N12-SX gives As<sub>2</sub>Be<sub>2</sub>Ge<sub>2</sub>PSb (Pm) (P1 ordered phase, 50% dissimilar pairs) (remark: doubtful: it includes the strain energy of another functional's geometry) an energy relative to the C2 ordering of 65.35 meV/atom. DFT-r2SCAN gives Li2Al2SeS3 (Fmm2) (P1 order with 67% unlike pairs) an energy relative to the C2 ordering of 23.42 meV/atom. DFT-HSE06 predicts that KAlSeS (P-1) (P-1 order with 43% unlike pairs) has an energy relative to the C2 ordering of -0.823 meV/atom. DFT-HSE06 gives Li<sub>2</sub>MgS<sub>2</sub>Se<sub>2</sub>Si (Fmm2) (remark: doubtful: it includes the strain energy of another functional's geometry) an energy relative to the C2 ordering of 4.380 meV/atom.